Simulation summary

Formula; Space group; Case; Method; Remark; Result
monoclinic hafnium(IV) oxide; P21/c, no. 14; Ag_Hf, charge 0, spin 1/2, about C1 symmetry, nucleus: Hf with 7 O at 2.04 to 2.25 Å, 3.48 Å from the atom with the most spin; r2SCAN on HSE06 geometries; the isotropic part lacks core polarization; "Hf-177 isotropic HFCC -6.54 MHz; dipolar ¹⁷⁷Hf hyperfine coupling constant T (A∥ = a_iso + 2T) 0.35 MHz"
ordered Hf0.5Zr0.5O2; Pc, no. 7; C_O-Y_Hf complex, polar orthorhombic phase, Hf and Zr in alternate (001) planes, charge 0, spin 1/2, on the O site with 2 Hf and 2 Zr at a mean 2.19 Å, about C1 symmetry, nucleus: Zr with 7 O at 1.99 to 2.28 Å, 4.54 Å from the atom with the most spin; r2SCAN on HSE06 geometries; "this charge is never the stable one; the isotropic part is numerically unsure by about 3 MHz; the isotropic part lacks core polarization; in a test radical the isotropic part was over 25% off the all-electron value"; ⁹¹Zr isotropic hyperfine coupling constant -5.92 MHz
dimerized Ge(100) (2×1) with a single Cl chemisorbed on every dimer atom; -; one impact of a neutral 25 eV Ar atom, along the normal, straight-in line passing 0.71 Å from Ge (z = −2.6 Å) and 1.29 Å from Ge (z = −4.0 Å), z from the top, slab at 0 K; r²SCAN; "not checked against measurements; one trajectory, not a mean"; energy of the relaxed post-impact slab and all outgoing species at rest, relative to the initial slab plus the isolated projectile 2.12 eV
θ-aluminum(III) oxide; -; N_O-v_Al complex, charge +3, spin 1/2, on the Al site with 4 O at a mean 1.77 Å and the O site with 3 Al at a mean 1.83 Å, about Cs symmetry, nucleus: Al with 4 O at 1.74 to 1.89 Å, 2.86 Å from the atom with the most spin, mean of 2 alike; PBEsol on HSE06 geometries; the isotropic part lacks core polarization; "isotropic hyperfine parameter a for ²⁷Al -1.47 MHz; b(²⁷Al) = (A∥ − A_iso)/2 0.87 MHz"
CuGaP2Se6 monolayer, CuInP2S6 structure type; -; fixed-lattice homogeneous switching; HSE06 on r2SCAN+rVV10 geometries; "not checked against measurements; not at this method's own saddle"; Eb for polarization reversal 93.94 meV per 10-atom cell
gaseous RuCpH(CO)2; -; name: dicarbonyl(cyclopentadienyl)hydridoruthenium; G0W0@ωB97X-D3(BJ)//ωB97X-D3(BJ); not checked against measurements; "ionisation energy of occupied level 19, counted from the highest, degenerate levels grouped 27.6 eV; ionisation energy of occupied level 20, counted from the highest, degenerate levels grouped 34.2 eV"
amorphous indium zinc oxide with an atomic In:Zn ratio of 5:1; -; "O atom (bonded to 3 In; 2.97 Å from the defect) at an O vacancy (charge 0; the missing O was bonded to 3 In; nearest metals In at 1.7 Å, In at 1.8 Å, In at 2.1 Å, In at 3.5 Å and In at 3.8 Å)"; r²SCAN; "not checked against measurements; a learned potential made the glass; it may ionize in a larger cell; with the core hole its sign may differ"; "initial-state ΔBE(O 1s) vs. the O mean in the defect-free film -0.08 eV; ΔEB(O 1s, initial state) with respect to the same site in the defect-free cell 0.02 eV"
silicon monovacancy near the interface of SiO2 with the (111) face of silicon; -; Si side of interface 2, 4.7 Å in, site bound to 4 Si; HISS; "one site in one model; shallow levels aren't counted"; "stable charge state at the Si VBM 1 e; equilibrium defect charge for the Fermi level at EC of Si -1 e"
amorphous In-Ga-Zn oxide (In:Ga:Zn = 1:1:2); -; "O atom (bonded to 2 Ga and 1 Zn; 3.54 Å from the defect) at an O vacancy with one H 2.2 Å away (charge -1; as H on metal; the missing O was bonded to 2 Ga and 1 Zn; the metals nearest to the vacant site are Ga at 1.6 Å, Zn at 1.7 Å, Ga at 2.7 Å, Zn at 3.1 Å and Zn at 3.2 Å)"; r²SCAN; "such values missed their lab check; a learned potential made the glass; metals trap two of the electrons, and in HSE06 such forms are almost never as stable as charge +1; includes a lasting rearrangement of the glass"; "oxygen-17 quadrupolar coupling C_Q 5.18 MHz; ηQ 0.58"
polar orthorhombic (Pca21) ZrO2 with Zn on 3.12% of the cation sites and Mo on 3.12% of the cation sites; -; stress-free, one quasi-random Zr30ZnMoO64 cell, uniform polarization reversal through the tetragonal structure; r2SCAN+rVV10; not checked against measurements; "switching barrier Eb 25.2 meV per formula unit; energy difference between the reversed and initial states at fixed dopant positions -1.5 meV per formula unit; switched charge density along c divided by two (Ps) 52.5 μC/cm2"
Ga2O3 in the amorphous phase; -; "Ga atom (bonded to 4 O; 2.99 Å from the defect) at an O vacancy with one H 2.3 Å away (charge -1; as H on metal; the missing O was bonded to 3 Ga; the metals nearest to the vacant site are Ga at 1.0 Å, Ga at 1.7 Å, Ga at 3.0 Å, Ga at 3.5 Å and Ga at 3.6 Å)"; LAK on r2SCAN geometries; "such values missed their lab check; a learned potential made the glass; metals trap two of the electrons; includes a lasting rearrangement of the glass"; ⁷¹Ga quadrupolar coupling constant C_Q 11.6 MHz
(110) surface of silicon with every outermost atom terminated by a single hydrogen atom; -; "etch step (*Si)Si(OH)3 + H2O(g) + NH3(g) → *SiH + NH3(g) + Si(OH)4(g) (H2O breaking the last Si-Si back bond, with NH3 as the proton's relay; once the site has reacted with 2 H2O), computational cell spanning 1.25 nm² in the surface plane"; HSE06-D3(BJ)//r2SCAN+rVV10; "r2SCAN+rVV10 missed its lab check on barriers; a higher saddle may lie on the way; may include the relief of strain in an etched pit; the saddle covers only a later part of the step; the saddle covers only part of the step"; reverse activation energy relative to the adsorbed products 2.18 eV
O transfer from adsorbed HCOOH to the surface, leaving adsorbed CHOH, on Rh(211) already bearing 1.7 MeCp ligands per square nanometer; -; 1.78 nm² of surface per periodic cell; optB88-vdW//rev-vdW-DF2; "not checked against measurements; the layer has a lower arrangement that the search missed"; ΔrE for separately adsorbed species -0.17 eV
As dangling bond (back-bonded to two Ga) near the Al2O3/As-terminated GaAs(001) interface; -; 0.7 Å into the GaAs from interface 1, the upper As-terminated (001) face of GaAs against Al2O3, total charge 0, reaction: among the atoms of As-H + HF, a step that breaks As-H and F-H and forms As-As and H-H; HSE; "one path at one site in one model; a more direct path may be much lower; a doubtful saddle; no saddle lies above both ends; not checked against measurements"; back-reaction barrier, Eb,rev 1.35 eV
w-aluminium nitride; -; Mg_Al; DD-RSH-CAM; this method missed its lab check; "charge-state transition level (+/0) referenced to the VBM 0.56 eV; charge-state transition level (+/0) under the CBM 5.83 eV"
clean β-Si3N4(0001) surface; -; "surface Si atom (bonded to 3 N, and to C of the adsorbate; 0.2 Å below the adsorbate-free surface's top heavy atom; one of 2 alike) beside reacted SiH3(NiPr2) (split into C6H14NSi (on N and Si), H (on Si) and 2 × H (on N)), 0.67 nm⁻² coverage"; PBEsol ΔSCF on r2SCAN+rVV10 geometries; "its lab check passed, but had no case like this; the surface is metastable, as it has a lower form; other products may be lower"; "Si 2p3/2 core-level binding energy (CLBE, from the surface's pre-adsorption vacuum level, aligned to one measured peak) 106.89 eV; Si 2p3/2 CLS relative to the substrate component 0.16 eV"
substitutional hydrogen impurity on a host site 4.6 Å below the stepped (211) face of iridium; -; H relaxed to one side of the vacancy, including the energy of vacancy formation; rev-vdW-DF2; -; "height of H relative to the top atomic plane of the clean surface -5.75 angstrom; displacement Δr of H from its nominal lattice site 1.19 angstrom; r(H–nearest Ir) 1.82 angstrom; AIM atomic charge q_H -0.02 e; Δr_max (host atoms) 0.07 angstrom"
trigonal Al3Ni2; P-3m1, no. 164; Zr_Al, lowest of the nonequivalent sites, elemental-reference or zero-vacancy-energy bounds for the rich limits, equilibrium with other compounds disregarded; PBEsol on r2SCAN geometries; not checked against measurements; "heat of solution of bulk zirconium at the Ni-rich limit 0.10 eV; heat of solution of bulk zirconium at the Al-rich limit 1.14 eV"
orthorhombic Al6Re; Cmcm, no. 63; Re-rich by 0.2 at.%; r2SCAN + transition-state theory with r2SCAN vibrations; "this method missed its lab check on diffusion in compounds; a lower path may exist"; "activation energy for net-transport (non-tracer) diffusion of Al along the c axis at 300 °C 1.46 eV; base-10 logarithm of the net-transport diffusion coefficient of aluminum along [001], as distinct from its tracer value, in cm²/s at 100 °C -22.5; base-10 logarithm of the net-transport diffusion coefficient of aluminum along [001], as distinct from its tracer value, in cm²/s at 300 °C -15.5; base-10 logarithm of the net-transport diffusion coefficient of aluminum along [001], as distinct from its tracer value, in cm²/s at 400 °C -13.6; pre-exponential factor of the net-transport (non-tracer) diffusion coefficient of Al along the c axis 0.002 cm²/s; Va of D_Al parallel to the c-axis (net-transport diffusivity, not tracer) 0.89 atomic volumes"
tetragonal Al3Hf; I4/mmm, no. 139; unsupported nanowire of diameter 0.56 nm with its axis along [110], made, Strukturbericht D0_22, Al6Hf2 (8 atoms per repeat), competing spin-polarized configuration, peak local moment 0.23 μB, net magnetization 0.5 μB; PBEsol on rescaled r2SCAN geometries; "partly reconstructed from the ideal cut; functionals differ widely on its moments"; ΔE per 8-atom cell with respect to the non-spin-polarized state 0.00 eV
cubic yttrium sesquioxide; Ia-3, no. 206; Sc_Y, Wyckoff 8a site, 6-fold coordinated by O, mean neighbour distance 2.28 Å; HSE; a further charge may be stable; single stable charge state of the dopant 0.00 e
monoclinic zirconium(IV) oxide; P21/c, no. 14; Se_O, charge +3, spin 1/2, on the O site with 3 Zr at a mean 2.09 Å, about C1 symmetry, nucleus: Zr with 7 O at 2.03 to 2.30 Å and 1 Se at 3.54 Å, 3.54 Å from the atom with the most spin; PBEsol on HSE06 geometries; "this charge is never the stable one; the sign means little, as η is near 1"; ⁹¹Zr nuclear quadrupole coupling constant (NQCC) 25.6 MHz
product complex of the gas-phase ligand exchange InF3 + Al(N(CH3)2)3 → In(N(CH3)2)F2 + Al(N(CH3)2)2F; -; singlet spin state; ωB97X-D3(BJ); -; "d(Al–F) for the bond formed by the reaction 1.68 angstrom; Al–F Mayer BO (bond made in the reaction) 1.11"
interstitial Co inside the layer of free-standing monolayer InSe; -; -; rev-vdW-DF2; -; charge state with the lowest formation energy at midgap EF 0.00 e
gaseous InMe2(dmp); -; name: (3-dimethylaminopropyl)dimethylindium (DADI); G0W0@ωB97X-D3(BJ)//ωB97X-D3(BJ); not checked against measurements; "ionisation energy of occupied level 14, counted from the highest, degenerate levels grouped 18.8 eV; ionisation energy of occupied level 15, counted from the highest, degenerate levels grouped 20.4 eV; ionisation energy of occupied level 16, counted from the highest, degenerate levels grouped 20.7 eV; ionisation energy of occupied level 17, counted from the highest, degenerate levels grouped 20.9 eV; ionisation energy of occupied level 18, counted from the highest, degenerate levels grouped 22.0 eV; ionisation energy of occupied level 19, counted from the highest, degenerate levels grouped 22.5 eV"
zinc-blende gallium monophosphide; F-43m, no. 216; Bi_Ga, best-case growth conditions for incorporation, μ_Bi = 0 eV and μ_Ga = -1.05 eV with the elemental standard states as zero; r2SCAN with HSE06 band edges; not checked against measurements; E_form (EF at midgap) 2.15 eV
Mo(N(CH3)2)4 adsorbed on Si-terminated tetragonal MoSi2(112) precovered with 4.8 CH3 per nm²; -; 1.65 nm² of surface per periodic cell; RPBE//rev-vdW-DF2; the same calculation in rev-vdW-DF2 missed its lab check on clean surfaces; adsorption energy, with more negative values meaning stronger binding 0.33 eV
transition state of the gas-phase protolysis Mo(CH2CHCH2)Cp(CO)2 + HBr → MoCpBr(CO)2 + CH3CHCH2; -; on the singlet potential energy surface; ωB97X-D3(BJ); -; "length of the developing hydrogen–carbon bond 1.36 angstrom; Mayer's bond order for the nascent hydrogen-carbon bond 0.41"
aq. reaction producing GeH4 + Ge(OH)(GeH3)2(OGeH3) from H2O + Ge(GeH3)3(OGeH3); -; undissociated solutes at 1 mol L⁻¹ in pure water, no explicit solvent molecules; ωB97M-V/C-PCM//B3LYP-D4; checked against only a few measurements; change in Gibbs energy on reaction at 25 °C -12.8 kJ/mol
amorphous indium zinc oxide with an atomic In:Zn ratio of 1:2; -; "O atom (bonded to 1 In and 3 Zn; 3.77 Å from the defect) at an O vacancy (charge 0; the missing O was bonded to 2 In and 2 Zn; nearest metals In at 1.8 Å, Zn at 1.8 Å, Zn at 2.5 Å, In at 2.7 Å and Zn at 3.1 Å)"; r²SCAN; "not checked against measurements; a learned potential made the glass; with the core hole its sign may differ"; "initial-state ΔBE(O 1s) vs. the O mean in the defect-free film 0.29 eV; ΔEB(O 1s, initial state) with respect to the same site in the defect-free cell 0.04 eV"
transition state of the gas-phase protolysis Pt(CH3)CpF2 + HF → PtCpF3 + CH4; -; on the singlet potential energy surface; ωB97X-D3(BJ); -; "Pt-C distance (breaking bond) 2.63 angstrom; MBO of the breaking Pt–C bond 0.28; H-F distance (breaking bond) 1.68 angstrom; MBO of the breaking H–F bond 0.10; length of the developing platinum–fluorine bond 2.82 angstrom; Mayer's bond order for the nascent platinum-fluorine bond 0.10"
reaction Ru(CH2CHCHCH2)(PhEt)* → Ru(CH2CHCHCH)(PhEt)* + H* on Ru(10-11); -; PhEt: ethylbenzene; optB88-vdW//rev-vdW-DF2; the same calculation in rev-vdW-DF2 missed its lab check; saddle-point energy with respect to the gaseous reactant -4.45 eV